First-principles data

P63/mmc Mg(10-10) on C2/m TaAs2(20-1) was studied in r2SCAN+rVV10, where its work of separation equals 1.91 J m⁻², its shortest distance across the interface equals 2.52 angstrom and its work function of Mg minus that of TaAs$_{2}$ equals -1.55 eV.

Cd on a GaSb(110) substrate was studied in r2SCAN, where its interfacial energy equals 0.438 J m⁻².

Within r2SCAN+rVV10, tetragonal MoSi$_{2}$(001) on cubic Cu(100) is found to have a work of separation of 3.44 J m⁻², a shortest distance across the interface of 2.26 angstrom and a work function of MoSi$_{2}$ minus that of Cu of -0.0725 eV.

rhombohedral Sb$_{2}$Te$_{3}$(0001) covered by cubic MgSe(100) was studied in r2SCAN+rVV10 with HSE06 band edges, where its valence-band edge of MgSe above that of Sb$_{2}$Te$_{3}$ equals -0.718 eV and its conduction-band edge of MgSe above that of Sb$_{2}$Te$_{3}$ equals 1.61 eV.

Within r2SCAN+rVV10 with HSE06 band edges, Fm-3m RbBr(100) on Pm-3m CsPbF3(100) is found to have a valence-band edge of RbBr above that of CsPbF$_{3}$ of -1.54 eV and a conduction-band edge of RbBr above that of CsPbF$_{3}$ of 1.06 eV.

Within r2SCAN+rVV10 with HSE06 band edges, orthorhombic GdAlO$_{3}$(110) covered by tetragonal GeO$_{2}$(101), coincidence cell 2 (remark: 4f levels left out) is found to have a valence-band edge of GeO$_{2}$ above that of GdAlO$_{3}$ of 0.350 eV and a conduction-band edge of GeO$_{2}$ above that of GdAlO$_{3}$ of -2.74 eV.

cubic NiSi$_{2}$(110) on cubic BaO(100) was studied in r2SCAN+rVV10 (remark: this method failed a lab check: work of separation), where its work of separation equals 0.533 J m⁻².

orthorhombic Zn$_{2}$PN$_{3}$(100) on orthorhombic ZnSiN$_{2}$(010) was studied in r2SCAN+rVV10, where its work of separation equals 3.71 J m⁻², its shortest distance across the interface equals 1.84 angstrom and its interface dipole potential equals -1.47 eV.

Within r2SCAN+rVV10, tetragonal CdZnTe$_{2}$(100) [zincblende (110)] on orthorhombic Sb$_{2}$S$_{3}$(100) is found to have a work of separation of 0.208 J m⁻², a shortest distance across the interface of 2.78 angstrom and an interface dipole potential of 0.227 eV.

Within r2SCAN+rVV10, P63/mmc NiSb(0001) on Pm-3n V3Ge(100), fit 2 is found to have a work of separation of 3.97 J m⁻², a shortest distance across the interface of 2.33 angstrom and a work function of NiSb minus that of V$_{3}$Ge of 0.839 eV.

Within r2SCAN, Ni$_{16}$Sr$_{2}$Li in R3m, rhombohedral is found to have a shear modulus of elasticity of 73 GPa and an elastic modulus of 185 GPa.

Within r2SCAN+rVV10, tetragonal ZnAl$_{2}$Se$_{4}$(001) on tetragonal Cu$_{2}$CdGeSe$_{4}$(001) is found to have a work of separation of 1.08 J m⁻², a shortest distance across the interface of 2.35 angstrom and an interface dipole potential of 1.50 eV.